P63/mmc Ti(0001) on P312 SrGeTeO6(0001)
functional: r²SCAN+rVV10 with HSE06 band edges
remark: this method failed a lab check: a barrier's change between two metals on one substrate
n-type SBH: 0.628 eV
p-type SBH: 4.62 eV